The (110) surface of C15 HfFe2 (space group Fd-3m) (ending in half a plane of Fe over HfFe) was studied in r²SCAN, where its mean of the two principal surface stresses (tension positive) equals 1.5 N/m. Within r2SCAN with HSE06 band edges, an Al monovacancy (V_Al) in triclinic Al11NO15 (space group No. 1) (1a site at x = 0.27, y = 0.75, z = 0.74, growth conditions giving the lowest defect formation energy) is found to have a ΔHf (EF = E_VBM + Eg/2) of 4.98 eV.